Computed values

Al4 As5 Ga1(11-20) surface (No. 160) by r²SCAN+rVV10 → E_vac − E_VBM 5.6 eV
Al1 N1 (No. 31) by r²SCAN, at 0 K, by one route → spontaneous polarization 90.8 μC/cm2; vs measured: Al1 N1 (wurtzite, P63mc): spontaneous polarisation 5.5 μC/cm² (along c, magnitude, from stacking fault potential, uncertainty 0.032, electron holography)
Cu3Mo2O9 (Pnma), temperature: 300 by Boltzmann equation in PET-OMat, on a structure that the potential relaxed and DFT didn't → mean relative phonon linewidth at 300 K (BTE, machine-learning potential) 11.00 %
PtTe (P-3m1) by r²SCAN+D4 → formation energy -0.4 eV per atom
Al1 Na1 S3 Zn1 (No. 31) by r2SCAN → high-frequency dielectric constant 4.30, lowest zone-centre optical mode frequency 49 1/cm, highest Γ-point phonon frequency including LO–TO splitting 523 1/cm
Ca1 Mg1 O4 (No. 148), gap: G0W0 by the Bethe-Salpeter equation (on r²SCAN's bands, from G0W0's gap) → calculated energy of the lowest optically active exciton (with Eg from G0W0) 6.22 eV
Al2 Hg1 S4 (No. 82), bands: hse06, direction: fastest, kelvin: 300, field: 100, length: 50 by ensemble Monte Carlo (on r²SCAN's valleys corrected by HSE06) → electron vd,max 1.52 10⁷ cm/s, electron drift velocity vd at E = 100 kV/cm 1.37 10⁷ cm/s, mean electron velocity over the first 50 nm of travel (E = 100 kV/cm) 1.28 10⁷ cm/s
Ga1 Ge3 Ir4 (No. 146) by Meep, on r²SCAN+rVV10 → dense L/S contrast of the mask 96.6 %, best focus (BF) difference between two pitches on the photomask 5.2 nm